DFT results

formula; space group; theory; result; expt.
CsVTeO6; Ima2, orthorhombic; r²SCAN; formation energy -1.9 eV per atom; -
Li2CrO3; Immm, orthorhombic; r2SCAN+U; "largest atom-resolved magnetic moment 1.81 μ_B; magnetic polarization J 0.48 T; absolute spin polarisation at the Fermi level 100 %; ferromagnetic stabilization energy relative to the lowest competing magnetic order 6 meV per magnetic atom"; -
Tl3PO4; Imm2, orthorhombic; r2SCAN+rVV10; volume per atom 18 Å³ per atom; -
K6CdO4; P6_3mc, hexagonal; HSE06; calculated minimum vertical gap between the valence and conduction bands 3.03 eV; -
L12 HfAl3; Pm-3m; r²SCAN; electrical resistivity at 300 K 8 μΩ-cm; HfAl3 (I4/mmm): resistivity = 16.8 μΩ cm (293 K)
SrSn2As2; R-3m; HSE06; formation energy -0.6 eV per atom; -
SrMg2As2; P-3m1, trigonal; DD-r2SCANH with spin-orbit coupling; calculated band gap 2.2 eV; -
TiCrH3; R3m; r²SCAN; "ρ 4.22 g/cm³; cohesive energy of the solid 3.29 eV per atom; D(EF) 0.182 per eV per atom"; -